Computed values

CGePb2 [R3m, no. 160], nitrogen dopant on a carbon site, 25% N substitution by r2SCAN => density of electronic states g(E) within roughly 0.4 eV on either side of the Fermi level 0.301 states/eV per atom
CuPt2 [Pnma, no. 62], (001) surface, film 16.2 angstroms in thickness by N12 => electron work function 4.74 eV
B19 PtTi [Pmma, no. 51], (110) surface, film 5.9 angstroms in thickness by PBEsol => E_surf 2.24 J/m2
Bi2I2STe [Pm, no. 6], two-dimensional (2D) nanosheet, layer count 1 by r2SCAN+D3(BJ) => electron effective mass m* 0.27 m_0
AgAu2Sn [Cmc2_1, no. 36] by HSE06 => cell volume per atom 19.8 A^3/atom
Al3As2P [C2/m, no. 12] by PBEsol => density of electronic states g(E) within roughly 0.4 eV on either side of the Fermi level 0.347 states/eV per atom, Hill shear modulus 41.73 GPa, Hill Young's modulus EH 109.2 GPa, Poisson's ratio (Voigt–Reuss–Hill average) 0.308, aggregate compressional wave velocity VP 6.002 km s⁻¹, transverse wave speed cT in a polycrystalline solid 3.160 km s⁻¹
Nb2TiSiC4 [P3m1], neutral Nb vacancy (site 1 of 2), 32-atom cell by revTPSS => density of electronic states g(E) within roughly 0.4 eV on either side of the Fermi level 0.336 states/eV per atom
Ca2YZn3, (110) film, about 8 Å thick, with Sr for the outermost Ca by HSE06 => density of electronic states g(E) within roughly 0.2 eV on either side of the Fermi level 0.744 states/eV per atom